First-principles data

Within r2SCAN+SOC, ThNpO2Se2 (Imma) is found to have a maximum spin magnetic moment on a single atom of 2.998 Bohr magnetons and a largest magnitude of the atomic orbital moment μL of 1.313 Bohr magnetons.

A (0001) film of NbAu4 (about 12 Å thick ({111} on the underlying cubic axes), with Ni for the outermost Au) was studied in WC, where its DOS within ~0.2 eV of EF equals 1.706 states/eV per atom, its spin polarisation in the vicinity of the Fermi level equals -64.10 % and its maximum spin magnetic moment on a single atom equals 0.654 Bohr magnetons.

Within PBEsol, a neutral Li interstitial in Hf4S3Se4Te (Pm) (24-atom cell, from the pure elements) (remark: doubtful: it includes the strain energy of another functional's geometry) is found to have a ΔEf of -1.52 eV.

I substituting for Se (4-fold site) in CuSe (Cmcm) (1 in 18) was studied in HSE06, where its substitutional energy equals 0.31 eV.

the Ba-Sr-Ca-Bi compound Ba4Sr3CaBi4 (I-42m) was studied in r²SCAN, where its average volume per atom equals 42.0 Å³ per atom.

Within LC-ωPBE, Co substituting for Au (site 2 of 2) in ScAuO3 (Cmmm) (1 in 6) is found to have a calculated largest energy gap near the Fermi level of 7.984 eV, a calculated HOMO-LUMO gap of 7.984 eV, a net spin magnetic moment per cell of 2 Bohr magnetons and a maximum spin magnetic moment on a single atom of 1.776 Bohr magnetons.

Within PBEsol, the (100) facet of La-Ni-Cu compound La3Ni7Cu2 (C2/m) (slab thickness = 4.1 Å) (remark: doubtful: the average over energy may be far from the value at the Fermi level itself, and can even change the other way) is found to have a DOS within ~0.2 eV of EF of 0.896 states/eV per atom.

Within PBEsol, Pb_Ge (site 2 of 2) in La5Ge2Sb (Fmmm) (on 1 of 8 sublattice sites) is found to have a DOS within ~0.4 eV of EF of 1.136 states/eV per atom.

N_O in Sr2CuO2Cl (R-3m) (on 1 of 8 sublattice sites) was studied in HSE06 (remark: doubtful: the run may have ended in a false, metastable or unconverged electronic or spin state), where its calculated largest energy gap near the Fermi level equals 2.007 eV and its calculated HOMO-LUMO gap equals 1.260 eV.

Within HSE12, the (11-20) surface of MgZnS2 (P3m1) (3.9 Å film) (remark: doubtful: it includes the strain energy of another functional's geometry) is found to have an E_surf of 0.43 J/m².

Within PBEsol, Ga4Al2AsSb5 (C2) is found to have a bulk modulus B of 55 GPa.

Within LDA, neutral Va_Zn (next to 12 Zn) in Zn-Al compound Zn7Al (Fm-3m) (simulation box of 32 atoms) is found to have a DOS within ~0.4 eV of EF of 0.305 states/eV per atom.